DFT results

## KLaTi2O6 (I-42m)
DFT (r2SCAN) results
volume: 11.9 Å³ per atom

## Fe2MnPd3Ni2 (Pmmm)
DFT-PBEsol results
remark: not the ground state
net magnetic moment: 1.31 μB per atom

## ZrCS (C2/m), -1% biaxial strain in the (001) plane
AM05 results
density of states within about 0.2 eV of the Fermi level: 0.270 states/eV per atom

## As2SeTe2, two-dimensional (2D) nanosheet, lattice fixed to that of Sb2SeTe2
DFT-PBEsol results
lowest optical phonon at the zone centre (negative if imaginary): 21.61 cm⁻¹

## MoIrSiGe (Pmm2), under 3 GPa pressure
WC results
density of states within about 0.4 eV of the Fermi level: 0.531 states/eV per atom

## Sn2Ge2P2IBr, two-dimensional (2D) nanosheet
DFT-PBEsol results
remark: doubtful
ionization potential: 5.25 eV

## Mn2HF (P-4m2)
DFT-PBE results
remark: doubtful
formation energy: -0.53 eV per atom

## ordered Ga0.5Al0.5Sb (Cm), -0.8% strain applied along the [001] axis
DFT-PBE results
hole mass (harmonic mean over directions): 0.141 m_e